germanium diselenide (GeSe2) (No. 14) by PBE0 -> calculated min. direct gap 3.433 eV
Mn2WMgB4 (No. 47), with the lattice vectors of MgCrMn2B4 by PBEsol -> Debye temperature from elastic constants 724.3 K
TiCoPtAl (Pmma), +0.75% uniaxial strain along [010] by SevenNet-0 (machine-learned potential) -> energy relative to the unstrained structure 0.236 meV per atom, σ_uniaxial (tensile > 0) 0.710 GPa
Cu4Ni5Co (No. 123), under uniaxial strain of -2.4% in the [100] direction by r2SCAN (remark: doubtful) -> spin polarisation in the vicinity of the Fermi level -46.96 %
tetragonal strontium hafnate (No. 140), under uniaxial strain of -0.75% in the [110] direction by r2SCAN -> effective mass of electrons 0.62 m₀
YLaSi2O7 (No. 5), C2 atomic arrangement with 100% mixed pairs by HSE06 -> unit cell dimension a 7.069 angstrom, lattice parameter b 9.173 angstrom, unit-cell parameter c 4.743 angstrom, ρ 4.356 g cm⁻³, nearest-neighbor distance averaged over all atoms 1.752 angstrom
Al7NiRh2Cu4 (No. 12) by PET-OMat-S (machine-learned potential) -> polycrystalline shear modulus in the Voigt-Reuss-Hill approximation 54.08 GPa, Young's modulus (Voigt–Reuss–Hill average) 143.9 GPa, ν (Hill average) 0.331, polycrystalline longitudinal sound velocity 5.786 km/s, aggregate shear-wave velocity VS 2.911 km/s, Debye temperature from elastic constants 411.8 K
Ni5Fe (No. 123), biaxially strained by +2% in the (001) plane by HSEsol -> average DOS within approximately ±0.2 eV of the Fermi level 0.451 states/eV per atom, spin polarisation in the vicinity of the Fermi level -49.66 %, maximum site-projected spin moment 3.210 μB
SiC2N4 (No. 224), biaxially strained by +3% in the (001) plane by PBEsol -> volume per atom 21 Å³/atom
NiPt6Fe (No. 123), biaxially strained by +1.5% in the (001) plane by r2SCAN -> magnetic moment per atom 0.2 μ_B/atom
MgB2Te4 (I4/m) by r2SCAN -> ρ 4.943 g cm⁻³, nearest-neighbor distance averaged over all atoms 2.378 angstrom, unit cell dimension a 7.826 angstrom, unit-cell parameter c 6.103 angstrom, average distance from the Te site to its 2 nearest neighbors 2.287 angstrom
Ga2IrSr2 (No. 12) by HSE06 -> volume per atom 26 Å³/atom
Zn2PbSSe2 (No. 156) by mBEEF (remark: doubtful: it includes the strain energy of another functional's geometry) -> ΔEf -0.4 eV/atom
La4CuO7 (C2/m), +0.8% uniaxial strain along [100] by PBEsol -> volume per atom 15 Å³/atom
HgSn2PbTe4 (No. 65) by r2SCAN -> volume per atom 32 Å³/atom
TlSe-type GaInTe2 by MACE-MPA-0 (machine-learned potential) -> volume per atom 31 Å³/atom